[PBEsol] BeAg2SiO4 [I-4]: formation energy per atom = -1.8 eV/atom
[AM05] Nb2NiSi2 [Immm] (remark: doubtful: it includes the strain energy of another functional's geometry): formation energy per atom = -0.8 eV/atom
[HSE06] NiCo4Pd [P2/m]: formation energy per atom = -0.2 eV/atom
[r²SCAN] CuAg2C3N3Se2S [Cm]: formation energy per atom = 0.2 eV/atom
[OFR2] Cu3V2O8 [P-1] (remark: doubtful: it includes the strain energy of another functional's geometry): formation energy per atom = -1.6 eV/atom
[BLYP] TaW4Ru [P-3m1]: formation energy per atom = 0.0 eV/atom
[LDA] Li2TlPO4 [I-42m] (remark: doubtful: it includes the strain energy of another functional's geometry): formation energy per atom = -2.3 eV/atom
[PBEsol] MgTl2Se4 [P-42m]: formation energy per atom = -0.4 eV/atom